When CuNi2Sb (Fm-3m) is calculated with HSE06, the density of states within about 0.2 eV of the Fermi energy is 0.333 states/eV per atom and the avg. Fermi velocity v_F is 9.493 10⁵ m/s.

We ran HSE06 on C5HfNb2Si2 (Cm) and found that its density of states within about 0.4 eV of the Fermi energy is 0.249 states/eV per atom.